Computed values

Ca3CoO (Pm-3m)
functional: HSE
remark: doubtful
magnetization M: 0.29 μB/atom

AlAuSr2 (Amm2)
functional: HSEsol
density of states N(E) averaged over approximately EF ± 0.2 eV: 0.610 states/eV per atom
avg. Fermi velocity vF: 4.890 10⁵ m/s
GH: 13.10 GPa
Young's modulus (Voigt–Reuss–Hill average): 34.85 GPa
VRH Poisson's ratio: 0.330
vL (polycrystal): 3.119 km s⁻¹

Bi2Sn2Ca (R-3m), ε_biax = -3% in the (10-10) plane
functional: r²SCAN
density of states N(E) averaged over approximately EF ± 0.2 eV: 0.073 states/eV per atom
E_strain: 13.11 meV atom⁻¹
mean in-plane normal stress in the tension-positive convention: -2.239 GPa

WCo5Si4 (P4/mmm)
functional: r2SCAN+rVV10
density of states N(E) averaged over approximately EF ± 0.2 eV: 0.277 states/eV per atom
spin polarization P close to the Fermi level: 50.71 %
largest atomic spin magnetic moment: 0.917 Bohr magnetons